According to transition-state theory on RPBE//r²SCAN+rVV10, the etch step *Ga + *OH + HF(g) + H2O(g) → *Ga-F + H2O(g) + H2O(g) (HF turning OH into H2O, with H2O as the proton's relay) on GaAs(110), with one OH on each top Ga and one H on each top As (1.35 nm^2 surface supercell) (remark: not checked against measurements; the products lie above the transition state; the surface is metastable, as it has a lower form) has a log10 of the unimolecular rate constant in s⁻¹ at 25 °C, adsorbed state to transition state of 7.1, a log10 of the unimolecular rate constant in s⁻¹ at 250 °C, adsorbed state to transition state of 9.2 and a log10 of the unimolecular rate constant in s⁻¹ at 600 °C, adsorbed state to transition state of 10.3. At the transition-state theory on rev-vdW-DF2//r²SCAN+rVV10 level, the etch step (*Ge)SiF3 + *Ge-F → *Ge + *Ge + SiF4(g) (SiF4 leaving, with a neighbour's F; once the site has reacted with 2 F2) on Si0.5Ge0.5(100)-(2×1) with its dimer atoms each bearing one F (initial Si site coordination: 3 F at 1.56/1.59/1.59 Å + 1 Ge at 2.36 Å, A_cell = 1.22 nm²) (remark: r2SCAN+rVV10 missed its lab check on barriers; one random arrangement of the alloy) shows a base-10 logarithm of the rate constant over the barrier, in s⁻¹, at 25 °C of 4.3, a base-10 logarithm of the rate constant over the barrier, in s⁻¹, at 250 °C of 7.9 and a base-10 logarithm of the rate constant over the barrier, in s⁻¹, at 600 °C of 9.9. At the transition-state theory on HSE06-D3(BJ)//r²SCAN+rVV10 level, the reaction GeCl2(g) + Cl* → GeCl3* (insertion in a surface bond) at a surface Si atom on Cl-passivated Si(110) (periodic surface cell, 1.25 nm²) (remark: not checked against measurements; includes the strain of a crowded layer) shows a log10 of the rate coefficient in s⁻¹ for crossing the barrier out of the adsorbed state at 800 °C of 2.1 and a log10 of the rate coefficient in s⁻¹ for crossing the barrier out of the adsorbed state at 1000 °C of 3.6. According to transition-state theory on HSE06-D3(BJ)//r²SCAN+rVV10, the etch step (*NH)(*O)2SiF + HF(g) + HF(g) → (*NH)(*O)SiF2 + *OH + HF(g) (HF breaking the Si-O back bond, with a second HF as the proton's relay; NH in place of one of the site's O neighbours) on hydroxylated α-cristobalite SiO2(101) (4.9 OH/nm², single silanols) (supercell cross-section 1.63 nm²) (remark: r2SCAN+rVV10 missed its lab check on barriers; a higher saddle may lie on the way) has a common logarithm of the rate coefficient in s⁻¹ for crossing the barrier from the adsorbed state at 25 °C of -14.9, a common logarithm of the rate coefficient in s⁻¹ for crossing the barrier from the adsorbed state at 250 °C of -3.6 and a common logarithm of the rate coefficient in s⁻¹ for crossing the barrier from the adsorbed state at 600 °C of 2.4. At the transition-state theory on ωB97M-V//r²SCAN+rVV10 level, the ligand transfer F* + Si(CH3)4 → CH3* + SiF(CH3)3, which hands CH3 to a top Si atom (originally bonded to 3 N and 1 F) on F/NH-terminated β-Si3N4(0001) (6.0 F/nm², 6.0 NH/nm²) (1.50 nm^2 surface supercell) (remark: r2SCAN+rVV10 missed its lab check on barriers; a lower path may exist) shows a log10 of the unimolecular rate constant in s⁻¹ at 150 °C, adsorbed state to transition state of -28.1, a log10 of the unimolecular rate constant in s⁻¹ at 250 °C, adsorbed state to transition state of -20.4 and a log10 of the unimolecular rate constant in s⁻¹ at 350 °C, adsorbed state to transition state of -15.1. According to transition-state theory on r²SCAN+rVV10, the reaction O-Ta(NtBu)(NEt2)2* + H2O → O-Ta(NtBu)(NEt2)(OH)* + HNEt2 (co-reactant's ligand exchange; following O-H* + Ta(NtBu)(NEt2)3 → O-Ta(NtBu)(NEt2)2* + HNEt2; the grafted Ta is bonded to two O of the surface) on a-InGaZnO4 surface, OH coverage 6.9 nm⁻² (periodic surface cell, 1.16 nm²) (remark: this method missed its lab check on barriers; a higher saddle may lie on the way; one patch of a glass that a learned potential made; the reference surface relaxed to a lower form) has a log10 of the rate coefficient in s⁻¹ for crossing the barrier out of the adsorbed state at 400 °C of 7.0. At the transition-state theory on r²SCAN+rVV10 level, the reaction O-H* + AlEt3 → O-AlEt2* + C2H6 (first ligand exchange) on a-HfO2 surface, OH coverage 6.7 nm⁻² (periodic surface cell, 1.19 nm²) (remark: this method missed its lab check on barriers; one patch of a glass that a learned potential made) shows a log10 of the rate coefficient in s⁻¹ for crossing the barrier out of the adsorbed state at 100 °C of 7.2, a log10 of the rate coefficient in s⁻¹ for crossing the barrier out of the adsorbed state at 200 °C of 8.2, a log10 of the rate coefficient in s⁻¹ for crossing the barrier out of the adsorbed state at 300 °C of 8.9 and a log10 of the rate coefficient in s⁻¹ for crossing the barrier out of the adsorbed state at 400 °C of 9.3. At the transition-state theory on ωB97M-V//r²SCAN+rVV10 level, the reaction O-H* + AlCl3 → O-AlCl2* + HCl (first ligand exchange) on hydroxylated α-Al2O3(0001), with 15.3 bridging OH per nm² (1.37 nm² cell) (remark: r2SCAN+rVV10 missed its lab check on barriers; the products lie above the transition state) shows a log10 of the rate coefficient in s⁻¹ for crossing the barrier out of the adsorbed state at 100 °C of -1.3, a log10 of the rate coefficient in s⁻¹ for crossing the barrier out of the adsorbed state at 200 °C of 1.8, a log10 of the rate coefficient in s⁻¹ for crossing the barrier out of the adsorbed state at 300 °C of 3.8 and a log10 of the rate coefficient in s⁻¹ for crossing the barrier out of the adsorbed state at 400 °C of 5.2. At the transition-state theory on RPBE//r²SCAN+rVV10 level, the reaction BH3(g) → BH2* + H* (dissociative adsorption) at the two atoms of one dimer (bare Ge and bare Ge) on unpassivated, adsorbate-free Ge(001) surface, 2×1 (periodic surface cell, 2.56 nm²) (remark: r2SCAN+rVV10 missed its lab check on barriers) shows a log10 of the rate coefficient in s⁻¹ for crossing the barrier out of the adsorbed state at 300 °C of 11.7, a log10 of the rate coefficient in s⁻¹ for crossing the barrier out of the adsorbed state at 400 °C of 11.9 and a log10 of the rate coefficient in s⁻¹ for crossing the barrier out of the adsorbed state at 500 °C of 12.0. At the transition-state theory on ωB97M-V//r²SCAN+rVV10 level, the reaction AlCl3(g) → AlCl2* + Cl* (dissociative adsorption; AlCl2 goes to the N atom and Cl to the Al atom) at two bonded surface atoms (bare Al and bare N) on clean AlN(10-10) (1.23 nm² cell) (remark: r2SCAN+rVV10 missed its lab check on barriers) shows a log10 of the rate coefficient in s⁻¹ for crossing the barrier out of the adsorbed state at 1100 °C of 11.5, a log10 of the rate coefficient in s⁻¹ for crossing the barrier out of the adsorbed state at 1350 °C of 11.7 and a log10 of the rate coefficient in s⁻¹ for crossing the barrier out of the adsorbed state at 1600 °C of 11.8. According to transition-state theory on RPBE//r²SCAN+rVV10, the reaction SiMe3* → SiMe2* + Me* (further dissociation; following SiMe3(NMe2) → SiMe3* + NMe2*; the grafted Si is bonded to three Co of the surface) on bare Co(0001) (0.84 nm² cell) (remark: not checked against measurements) has a log k (base 10, s⁻¹), 100 °C of 5.2, a log k (base 10, s⁻¹), 200 °C of 6.7, a log k (base 10, s⁻¹), 300 °C of 7.6 and a log k (base 10, s⁻¹), 400 °C of 8.3. According to transition-state theory on ωB97M-V//r²SCAN+rVV10, the reaction S-H* + MoO2Cl2 → S-MoO2Cl* + HCl (first ligand exchange) on zinc-blende ZnS(110), with one H2S for each top Zn, a third of them split into SH and H (periodic surface cell, 1.22 nm²) (remark: r2SCAN+rVV10 missed its lab check on barriers; the reference surface relaxed to a lower form) has a log10 of the rate coefficient in s⁻¹ for crossing the barrier out of the adsorbed state at 300 °C of 5.4 and a log10 of the rate coefficient in s⁻¹ for crossing the barrier out of the adsorbed state at 400 °C of 6.5. At the transition-state theory on RPBE//r²SCAN+rVV10 level, the reaction H* + H* → H2(g) (recombinative desorption) at the two atoms of one dimer (Si-H and Si-H) on otherwise clean Si(001)-2×1, with one P atom just under the site (2.36 nm² cell) (remark: r2SCAN+rVV10 missed its lab check on barriers) shows a log k (base 10, s⁻¹), 400 °C of -4.5, a log k (base 10, s⁻¹), 600 °C of -0.3, a log k (base 10, s⁻¹), 800 °C of 2.3 and a log k (base 10, s⁻¹), 1000 °C of 4.1. According to transition-state theory on HSE06-D3(BJ)//r²SCAN+rVV10, the reaction SiH2Cl2(g) → SiHCl2* + H* (dissociative adsorption) at the two atoms of one dimer (bare Si and bare Si) on clean Si(001)-(2×1) surface with a nearby Sb atom in the nearest equivalent top site without a bond to the reaction site (periodic surface cell, 2.36 nm²) (remark: r2SCAN+rVV10 missed its lab check on barriers) has a log10 of the rate coefficient in s⁻¹ for crossing the barrier out of the adsorbed state at 800 °C of 11.2 and a log10 of the rate coefficient in s⁻¹ for crossing the barrier out of the adsorbed state at 1000 °C of 11.4. At the transition-state theory on r²SCAN+rVV10 level, the etch step CH3Cl(g) → CH3 (on 3 Re) + Cl (on 3 Re) (CH3Cl breaking its C-Cl bond) on clean Re(0001) surface (1.05 nm^2 surface supercell) (remark: not checked against measurements) shows a log10 of the unimolecular rate constant in s⁻¹ at 25 °C, adsorbed state to transition state of 6.5, a log10 of the unimolecular rate constant in s⁻¹ at 250 °C, adsorbed state to transition state of 9.4 and a log10 of the unimolecular rate constant in s⁻¹ at 600 °C, adsorbed state to transition state of 11.1. According to transition-state theory on rev-vdW-DF2//r²SCAN+rVV10, the reaction SiH3* + H* → SiH2* + H2(g) (elimination from an adsorbed fragment; the group's H leaves with the other site's H, and its Si atom bonds to that site) at two neighbouring atoms of a step's edge (C-SiH3 and C-H) on 4H-SiC(0001) with bilayer-height steps and H termination away from the reaction site (periodic surface cell, 2.62 nm²) (remark: not checked against measurements) has a log10(k/s⁻¹) from the start of the reaction path at 1100 °C of 2.0, a log10(k/s⁻¹) from the start of the reaction path at 1350 °C of 3.8 and a log10(k/s⁻¹) from the start of the reaction path at 1600 °C of 5.2. According to transition-state theory on RPBE//r²SCAN+rVV10, the etch step *RuCl + *Cl → RuCl2(g) (the Ru is an adatom, and takes Cl from the terrace) on Ru(0001) with 6.0 Cl/nm² on the terrace (1.01 nm^2 surface supercell) (remark: not checked against measurements; its electronic state is in doubt; the products lie above the transition state) has a base-10 logarithm of the rate constant over the barrier, in s⁻¹, at 25 °C of 10.3, a base-10 logarithm of the rate constant over the barrier, in s⁻¹, at 250 °C of 11.4 and a base-10 logarithm of the rate constant over the barrier, in s⁻¹, at 600 °C of 11.9. At the transition-state theory on r²SCAN+rVV10 level, the reaction In (second layer) + Si (top layer) → In (top layer) + Si (second layer) (direct exchange between the top two layers; the two bonded atoms swap places directly, with no adatom or vacancy to help) on clean Si(001)-2×1, strained by −1.5% in its plane (2.29 nm² cell) (remark: not checked against measurements; the surface rearranged as it relaxed) shows a log k (base 10, s⁻¹), 400 °C of 6.9, a log k (base 10, s⁻¹), 600 °C of 8.4, a log k (base 10, s⁻¹), 800 °C of 9.3 and a log k (base 10, s⁻¹), 1000 °C of 10.0. According to transition-state theory on r²SCAN+rVV10, the reaction O-H* + O-GaMe2* → (O)2GaMe* + CH4 (later ligand exchange; following O-H* + GaMe3 → O-GaMe2* + CH4; the grafted Ga is bonded to one O and one OH of the surface) on hydroxylated bixbyite In2O3(111), with 3.4 bridging OH per nm² (1.78 nm² cell) (remark: this method missed its lab check on barriers; a lower path may exist; may be largely strain) has a log k (base 10, s⁻¹), 100 °C of -6.0, a log k (base 10, s⁻¹), 200 °C of -2.0, a log k (base 10, s⁻¹), 300 °C of 0.6 and a log k (base 10, s⁻¹), 400 °C of 2.4. According to transition-state theory on HSE06-D3(BJ)//r²SCAN+rVV10, the reaction Al (adatom) + Ga (top layer) → Al (top layer) + Ga (adatom) (an adatom's exchange into the top layer) on clean GaN(11-20) (1.14 nm² cell) (remark: not checked against measurements; its electronic state is in doubt) has a log k (base 10, s⁻¹), 700 °C of 5.7, a log k (base 10, s⁻¹), 900 °C of 6.9 and a log k (base 10, s⁻¹), 1100 °C of 7.8. According to transition-state theory on HSE06-D3(BJ)//r²SCAN+rVV10, the reaction Sn (second layer) + Ge (top layer) → Sn (top layer) + Ge (second layer) (direct exchange between the top two layers; the two bonded atoms swap places directly, with no adatom or vacancy to help) on Ge(001)-(2×1)-H surface (periodic surface cell, 2.56 nm²) (remark: not checked against measurements) has a log k (base 10, s⁻¹), 300 °C of -10.7, a log k (base 10, s⁻¹), 400 °C of -7.0 and a log k (base 10, s⁻¹), 500 °C of -4.2. According to transition-state theory on HSE06-D3(BJ)//r²SCAN+rVV10, the reaction CH3* + H* → CH2* + H2(g) (elimination from an adsorbed fragment; the group's H leaves with the other site's H) at two bonded surface atoms (Ga-CH3 and N-H) on otherwise clean GaN(10-10) surface (periodic surface cell, 1.32 nm²) (remark: not checked against measurements) has a log k (base 10, s⁻¹), 700 °C of -10.7, a log k (base 10, s⁻¹), 900 °C of -6.6 and a log k (base 10, s⁻¹), 1100 °C of -3.6.